DFT results

the gas-phase reaction Al(CH3)2I → Al(CH3)I + CH3
functional: r2SCAN+rVV10//PBE0-D3(BJ)
remark: not checked against measurements
molar enthalpy of reaction at 298 K: 313.8 kJ/mol

gas-phase reaction Mo((CH3)3CN)2(N(CH3)2)2 → Mo((CH3)3CN)2(N(CH3)2) + N(CH3)2
functional: ωB97M-V//PBE0-D3(BJ)
remark: not checked against measurements
molar enthalpy of reaction at 298 K: 300.7 kJ/mol

the gas-phase reaction HfI4 + SiH3NHSiH3 → Hf(N(SiH3)2)I3 + HI, second reactant: a molecular model of an imide bridge; surface modeled: silicon nitride
functional: CCSD(T)//ωB97X-D3(BJ)
remark: not checked against measurements; the new group bends back onto the metal, which a surface may not allow
enthalpy change from reactants to products at 298 K: 33.1 kJ/mol

the gas-phase reaction Zn(C2H5)Cl → ZnHCl + C2H4
functional: ωB97M(2)//PBE0-D3(BJ)
remark: not checked against measurements
molar enthalpy of reaction at 298 K: 109.6 kJ/mol

gas-phase reaction Ta(CH3O)5 → TaH(CH3O)4 + HCHO
functional: r2SCAN+rVV10//PBE0-D3(BJ)
remark: not checked against measurements
molar enthalpy of reaction at 298 K: 225.9 kJ/mol

gas-phase reaction Zn(C2H5)(dmap) → Zn(C2H5)(CH3) + CH3N(CH3)CH2CHO, dmap: 1-dimethylamino-2-propoxide
functional: r2SCAN+rVV10//PBE0-D3(BJ)
remark: not checked against measurements
molar enthalpy of reaction at 298 K: 162.3 kJ/mol

gas-phase reaction Pb(NEt2)2 → Pb(NHEt)(NEt2) + C2H4
functional: PBE0-D3(BJ)
remark: not checked against measurements
reaction enthalpy change, ΔH_rxn (298 K): 76.5 kJ/mol
entropy change of the reaction at 298 K and 1 bar: 168 J/(mol K)

the gas-phase reaction SiBr(CH3)3 → Si(CH3)3 + Br
functional: ωB97M-V//PBE0-D3(BJ)
remark: not checked against measurements
molar enthalpy of reaction at 298 K: 421.2 kJ/mol